Computed values

| crystal | system | functional | remark | ¹⁷O quadrupole coupling constant (C_Q) [MHz] |
|---|---|---|---|---|
| a-InGaZnO$_4$ obtained at a quenching rate of 270 K ps⁻¹ | O atom (bonded to 1 In and 2 Ga at 1.84 to 2.23 Å), pristine structure from quench run 1 | LAK on r2SCAN geometries | such values missed their lab check; a learned potential made the glass | 4.48 |